Simulation summary

At the HSE06 on r²SCAN geometries level, an O atom (bonded to 1 In and 3 Ga; 2.93 Å from the defect) at an O vacancy holding one H (charge -1; as H on metal; the missing O was bonded to 2 In, 1 Ga and 1 Zn; nearest metals Zn at 1.6 Å, Ga at 2.2 Å, In at 2.4 Å, Ga at 3.1 Å and In at 3.3 Å) in glassy InGaZnO4 (remark: such values missed their lab check; a learned potential made the glass; metals trap two of the electrons, and in HSE06 such forms are almost never as stable as charge +1; the sign means little, as η is near 1) shows a ¹⁷O C_Q of 3.09 MHz.